{"formula": "interstitial H at the coincidence interface of B20 CoSi(001) with TiN(001)", "case": "most favourable interstitial site, a single solute atom per 0.77 nm², 4:9 in-plane cell ratio, misoriented by 0°, TiN strained -2.4%/-2.4%", "xc": "r²SCAN", "remark": "not checked against measurements; an idealized interface, with no sites tried inside the TiN; the host has moments that may be an artifact; the interface was relaxed in a higher electronic state", "segregation energy referenced to an interstitial site in bulk CoSi (negative values favor segregation) [eV]": -0.74}